Computed values

Formula  Symmetry  System  Theory  Formation energy from the elements [eV per atom]
cesium manganese vanadium oxide CsMnVO4  I-4, no. 82  -  r²SCAN+U  -2.33
cesium molybdenum oxide CsMo3O9  C2/m, no. 12  -  r²SCAN+rVV10  -2.20
Co3SbO6  R3, no. 146  -  r²SCAN+U  -1.41
Si4BiAs5  P-3m1, no. 164  -  DFT (r2SCAN)  -0.05
CaLu3Au4  Im-3m  -  DFT (r2SCAN)  -0.89
cobalt beryllium boride Co2BeB2  Immm, no. 71  -  DFT (PBE)  -0.38
rubidium copper chloride RbCuCl4  C2/c, no. 15  -  DFT (r2SCAN)  -1.16
MnSnF4  Cc  -  DFT (r2SCAN)  -2.56
NaBiCu2O4  Fmm2  -  DFT (r2SCAN)  -1.05
Ba2AuI5  C2/m  -  hybrid DFT (HSE06)  -1.53
Cr2YSi2C  P4/mmm, no. 123  -  DFT (r2SCAN)  -0.45
ScBeSi  P63/mmc  -  DFT (PBE)  -0.60
cobalt sulfide Co4S15  Pm, no. 6  -  r²SCAN+rVV10  -0.29
ZrBH  R-3m, no. 166  -  DFT (PBE)  -0.78
Sm3CBi  Pm-3m, no. 221  no spin  DFT (r2SCAN)  -0.63
manganese boride Mn3B  I4/mcm, no. 140  -  DFT (r2SCAN)  -0.15
gadolinium magnesium silicide Gd2MgSi2  P4/mbm, no. 127  -  DFT (PBE)  -0.71
Cu2BiTeBr3  P3m1, no. 156  -  HSEsol  -0.47
cesium sodium selenide CsNaSe3  Cmc21, no. 36  no spin  r²SCAN+rVV10  -0.89
HfONH  I4/m, no. 87  -  r²SCAN+D4  -2.08
AgLiTe2F10  C2, no. 5  -  r²SCAN+D4  -2.25
Ca2CdPb intermetallic  Fm-3m, no. 225  -  DFT (r2SCAN)  -0.59
nickel telluride Ni2Te  R-3m, no. 166  -  r²SCAN+rVV10  -0.12
SiN  Cmc21, no. 36  -  DFT (r2SCAN)  -0.98